crystal, symmetry, functional, formation enthalpy [eV/atom]
orthorhombic GaCuMn, Imma, r2SCAN, -0.2
tetragonal Mn7C, I4/mmm, r2SCAN, 0.0